Calculated properties

Task: estimate the r²SCAN+rVV10 result for Ca2BiAs [#123].
Answer: ρ × λ (worst axis) 87.0 ×10⁻¹⁶ Ω m²

Q: What does HSE06 give for InGaWO6 [P-31c]?
A: The computed bandgap is 4.1 eV.